1. YFeIrSi2 (I-4m2): r2SCAN+rVV10 mean density of states in a window of roughly ±0.4 eV centred on EF 0.474 states/eV per atom
2. La3Zn2Ga (Cmmm): MVS mean density of states in a window of roughly ±0.4 eV centred on EF 0.858 states/eV per atom